Calculated properties

monoclinic C4H4N2O3 in P21/c by r2SCAN+rVV10 -> calculated Eg 4.12 eV
triclinic C16H10ClNO2 in P-1 by HSE06 -> calculated Eg 3.35 eV
Ga3BN4 in Cm by GW (G₀W₀@r2SCAN) -> calculated Eg 3.95 eV
orthorhombic Cs2ZnSiSe4 in Fddd by HSE06 -> calculated Eg 3.50 eV
tetragonal Rb4RhSbCl12 in P4/mmm by HSE06 -> calculated Eg 1.18 eV
monoclinic Ga2SeS2 in Cc by HSE06 -> calculated Eg 2.81 eV
orthorhombic BaAu10Sb in Pmmm by r2SCAN -> calculated Eg 0.00 eV
Ac2CuRuO6 in I4/m by HSE06 -> calculated Eg 1.39 eV
monoclinic Ba3Cu2P4 in C2/m by HSE06 -> calculated Eg 0.00 eV
Ca2AlTaO6 in I4/m by HSE06 -> calculated Eg 5.61 eV
rhombohedral Hf4N3 in R3m by HSE06 -> calculated Eg 0.00 eV
monoclinic Hf4ZrMo in C2/m by r2SCAN -> calculated Eg 0.00 eV
monoclinic LaBiCl6 in C2/m by HSE06 -> calculated Eg 4.70 eV
monoclinic Co3Te2Se2 in C2/m by HSE06 -> calculated Eg 0.00 eV
CaY2Se2S2 in P2/m by HSE06 -> calculated Eg 2.35 eV
Dy2OS2 in P21/c by HSE06 (remark: 4f levels left out) -> calculated Eg 3.54 eV